Calculated properties

compound, system, functional, remark, result
an O vacancy in amorphous Ga2O3, 180-atom sample no. 5, HSE06 (relaxed in HSE06) + transition-state theory with r2SCAN prefactors, a learned potential made the glass; not checked against measurements, "activation energy for defect diffusion (charge +2, 100–400 °C) 2.05 eV; log10 D0 (cm²/s), q = +2, 100–400 °C -0.2"
an O vacancy in amorphous In-Ga-Zn oxide (In:Ga:Zn = 3:1:2), mean over samples, HSE06 + transition-state theory with r2SCAN prefactors, a learned potential made the glass; not checked against measurements, "activation energy for defect diffusion (charge +2, 100–400 °C) 1.43 eV"
O vacancy in a-InGaZnO4 (quench rate 270 K/ps), "number of atoms: 168, sample index: 5", DD-PBE0 + transition-state theory with r2SCAN prefactors, a learned potential made the glass; not checked against measurements; corrected for the glass's own relaxation; a lower path may be missing, "activation energy for defect diffusion (charge +2, 100–400 °C) 0.96 eV; log10 D0 (cm²/s), q = +2, 100–400 °C -2.7"
interstitial H in non-crystalline In-Zn oxide of metal ratio In:Zn = 1:2, sample average, HSE06 (relaxed in HSE06) + transition-state theory with r2SCAN prefactors, "a learned potential made the glass; the activation energy is too high, to judge by measurements", "activation energy for defect diffusion (charge +1, 100–400 °C) 1.26 eV"
oxygen vacancy in 2:1:2 amorphous In-Ga-Zn oxide (In:Ga:Zn cation ratio), "number of atoms: 161, sample index: 6", HSE06 + transition-state theory with r2SCAN prefactors, a learned potential made the glass; not checked against measurements; the highest saddle's energy is only estimated; corrected for the glass's own relaxation, "activation energy for defect diffusion (charge +2, 100–400 °C) 1.62 eV; log10 D0 (cm²/s), q = +2, 100–400 °C -2.1"
an O vacancy in amorphous In-Ga-Zn oxide (In:Ga:Zn = 2:1:1), 171-atom sample no. 6, DD-PBE0 + transition-state theory with r2SCAN prefactors, a learned potential made the glass; not checked against measurements, "activation energy for defect diffusion (charge +2, 100–400 °C) 1.10 eV; log10 D0 (cm²/s), q = +2, 100–400 °C -2.6"
H interstitial in amorphous In-Ga-Zn-O (In:Ga:Zn = 1:3:6), "number of atoms: 154, sample index: 4", DD-PBE0 + transition-state theory with r2SCAN prefactors, "a learned potential made the glass; the activation energy is too high, to judge by measurements", "activation energy for defect diffusion (charge +1, 100–400 °C) 1.04 eV; log10 D0 (cm²/s), q = +1, 100–400 °C -1.3"
H interstitial in amorphous In-Ga-Zn-O (In:Ga:Zn = 1:3:2), "number of atoms: 168, sample index: 5", HSE06 + transition-state theory with r2SCAN prefactors, "a learned potential made the glass; the activation energy is too high, to judge by measurements", "activation energy for defect diffusion (charge +1, 100–400 °C) 1.44 eV; log10 D0 (cm²/s), q = +1, 100–400 °C -1.2"
interstitial H in amorphous In-Ga-Zn oxide (In:Ga:Zn = 1:2:1), 171-atom sample no. 3, HSE06 (relaxed in HSE06) + transition-state theory with r2SCAN prefactors, "a learned potential made the glass; the activation energy is too high, to judge by measurements", "activation energy for defect diffusion (charge +1, 100–400 °C) 1.27 eV; log10 D0 (cm²/s), q = +1, 100–400 °C -1.0"
"V_O defect in amorphous Ga-Zn oxide, Ga/Zn = 1/1", "number of atoms: 162, sample index: 4", HISS + transition-state theory with r2SCAN prefactors, a learned potential made the glass; not checked against measurements; corrected for the glass's own relaxation, "activation energy for defect diffusion (charge +2, 100–400 °C) 2.24 eV; log10 D0 (cm²/s), q = +2, 100–400 °C -0.3"
an O vacancy in amorphous In-Ga-Zn oxide (In:Ga:Zn = 5:1:6), mean over samples, DD-PBE0 + transition-state theory with r2SCAN prefactors, a learned potential made the glass; not checked against measurements, "activation energy for defect diffusion (charge +2, 100–400 °C) 1.24 eV"
interstitial H in non-crystalline Ga-Zn oxide of metal ratio Ga:Zn = 5:1, "number of atoms: 174, sample index: 3", HSE06 (relaxed in HSE06) + transition-state theory with r2SCAN prefactors, "a learned potential made the glass; the activation energy is too high, to judge by measurements", "activation energy for defect diffusion (charge +1, 100–400 °C) 1.42 eV; log10 D0 (cm²/s), q = +1, 100–400 °C -0.8"
interstitial H in amorphous In-Ga-Zn oxide (In:Ga:Zn = 2:3:1), 174-atom sample no. 5, HISS + transition-state theory with r2SCAN prefactors, "a learned potential made the glass; the activation energy is too high, to judge by measurements; the highest saddle's energy is only estimated", "activation energy for defect diffusion (charge +1, 100–400 °C) 1.69 eV; log10 D0 (cm²/s), q = +1, 100–400 °C -0.9"
"V_O defect in amorphous In-Zn oxide, In/Zn = 1/3", "number of atoms: 153, sample index: 3", HSE06 (relaxed in HSE06) + transition-state theory with r2SCAN prefactors, a learned potential made the glass; not checked against measurements; the highest saddle's energy is only estimated, "activation energy for defect diffusion (charge +2, 100–400 °C) 1.66 eV; log10 D0 (cm²/s), q = +2, 100–400 °C -1.2"
an O vacancy in amorphous In-Ga-Zn oxide (In:Ga:Zn = 3:1:1), mean over samples, HSE06 (relaxed in HSE06) + transition-state theory with r2SCAN prefactors, a learned potential made the glass; not checked against measurements, "activation energy for defect diffusion (charge +2, 100–400 °C) 1.31 eV"
"V_O defect in amorphous Ga-Zn oxide, Ga/Zn = 1/5", "number of atoms: 150, sample index: 6", HISS + transition-state theory with r2SCAN prefactors, a learned potential made the glass; not checked against measurements; corrected for the glass's own relaxation, "activation energy for defect diffusion (charge +2, 100–400 °C) 1.42 eV; log10 D0 (cm²/s), q = +2, 100–400 °C -0.8"
oxygen vacancy in 1:1:2 amorphous In-Ga-Zn oxide (In:Ga:Zn cation ratio), "number of atoms: 162, sample index: 5", r2SCAN + transition-state theory, a learned potential made the glass; not checked against measurements, "activation energy for defect diffusion (charge +2, 100–400 °C) 1.21 eV; log10 D0 (cm²/s), q = +2, 100–400 °C -1.8"
H interstitial in amorphous In-Ga-Zn-O (In:Ga:Zn = 3:2:1), "number of atoms: 174, sample index: 1", r2SCAN + transition-state theory, "a learned potential made the glass; the activation energy is too high, to judge by measurements", "activation energy for defect diffusion (charge +1, 100–400 °C) 1.19 eV; log10 D0 (cm²/s), q = +1, 100–400 °C -1.1"
"V_O defect in amorphous In-Ga oxide, In/Ga = 1/5", sample average, HISS + transition-state theory with r2SCAN prefactors, a learned potential made the glass; not checked against measurements, "activation energy for defect diffusion (charge +2, 100–400 °C) 1.64 eV"
interstitial H in amorphous Ga-Zn oxide (Ga:Zn = 1:2), 156-atom sample no. 6, HSE06 (relaxed in HSE06) + transition-state theory with r2SCAN prefactors, "a learned potential made the glass; the activation energy is too high, to judge by measurements; a lower path may be missing", "activation energy for defect diffusion (charge +1, 100–400 °C) 1.24 eV; log10 D0 (cm²/s), q = +1, 100–400 °C -0.5"
interstitial H in non-crystalline In-Zn oxide of metal ratio In:Zn = 1:5, "number of atoms: 150, sample index: 6", HISS + transition-state theory with r2SCAN prefactors, "a learned potential made the glass; the activation energy is too high, to judge by measurements", "activation energy for defect diffusion (charge +1, 100–400 °C) 0.91 eV; log10 D0 (cm²/s), q = +1, 100–400 °C -2.2"
interstitial H in non-crystalline In-Ga oxide of metal ratio In:Ga = 1:2, "number of atoms: 180, sample index: 5", HISS + transition-state theory with r2SCAN prefactors, "a learned potential made the glass; the activation energy is too high, to judge by measurements", "activation energy for defect diffusion (charge +1, 100–400 °C) 1.38 eV; log10 D0 (cm²/s), q = +1, 100–400 °C -1.0"
interstitial H in amorphous In-Ga oxide (In:Ga = 1:1), 180-atom sample no. 1, HISS + transition-state theory with r2SCAN prefactors, "a learned potential made the glass; the activation energy is too high, to judge by measurements; the highest saddle's energy is only estimated", "activation energy for defect diffusion (charge +1, 100–400 °C) 1.68 eV; log10 D0 (cm²/s), q = +1, 100–400 °C -0.7"
"V_O defect in amorphous Ga-Zn oxide, Ga/Zn = 2/1", sample average, HISS + transition-state theory with r2SCAN prefactors, a learned potential made the glass; not checked against measurements, "activation energy for defect diffusion (charge +2, 100–400 °C) 1.84 eV"
H interstitial in amorphous In-Sn-Zn-O (In:Sn:Zn = 3:1:2), "number of atoms: 145, sample index: 1", HSE06 (relaxed in HSE06) + transition-state theory with r2SCAN prefactors, "a learned potential made the glass; the activation energy is too high, to judge by measurements", "activation energy for defect diffusion (charge +1, 100–400 °C) 1.15 eV; log10 D0 (cm²/s), q = +1, 100–400 °C -2.4"
interstitial H in non-crystalline In-Ga oxide of metal ratio In:Ga = 2:1, "number of atoms: 180, sample index: 1", r2SCAN + transition-state theory, "a learned potential made the glass; the activation energy is too high, to judge by measurements", "activation energy for defect diffusion (charge +1, 100–400 °C) 1.35 eV; log10 D0 (cm²/s), q = +1, 100–400 °C -1.2"
H interstitial in amorphous In-Ga-Zn-O (In:Ga:Zn = 2:2:1), "number of atoms: 168, sample index: 4", r2SCAN + transition-state theory, "a learned potential made the glass; the activation energy is too high, to judge by measurements", "activation energy for defect diffusion (charge +1, 100–400 °C) 1.21 eV; log10 D0 (cm²/s), q = +1, 100–400 °C -2.5"
H interstitial in amorphous In-Ga-Zn-O (In:Ga:Zn = 2:1:3), "number of atoms: 162, sample index: 4", r2SCAN + transition-state theory, "a learned potential made the glass; the activation energy is too high, to judge by measurements", "activation energy for defect diffusion (charge +1, 100–400 °C) 1.18 eV; log10 D0 (cm²/s), q = +1, 100–400 °C -1.4"
an O vacancy in amorphous In-Ga-Zn oxide (In:Ga:Zn = 4:2:3), 168-atom sample no. 5, DD-PBE0 + transition-state theory with r2SCAN prefactors, a learned potential made the glass; not checked against measurements, "activation energy for defect diffusion (charge +2, 100–400 °C) 1.58 eV; log10 D0 (cm²/s), q = +2, 100–400 °C -0.8"
interstitial H in non-crystalline In-Zn oxide of metal ratio In:Zn = 5:1, "number of atoms: 174, sample index: 4", HISS + transition-state theory with r2SCAN prefactors, "a learned potential made the glass; the activation energy is too high, to judge by measurements", "activation energy for defect diffusion (charge +1, 100–400 °C) 1.56 eV; log10 D0 (cm²/s), q = +1, 100–400 °C -0.7"
oxygen vacancy in 5:1:3 amorphous In-Ga-Zn oxide (In:Ga:Zn cation ratio), sample average, HISS + transition-state theory with r2SCAN prefactors, a learned potential made the glass; not checked against measurements, "activation energy for defect diffusion (charge +2, 100–400 °C) 1.50 eV"
H interstitial in amorphous In-Ga-Zn-O (In:Ga:Zn = 10:1:1), "number of atoms: 177, sample index: 1", r2SCAN + transition-state theory, "a learned potential made the glass; the activation energy is too high, to judge by measurements", "activation energy for defect diffusion (charge +1, 100–400 °C) 1.61 eV; log10 D0 (cm²/s), q = +1, 100–400 °C -0.6"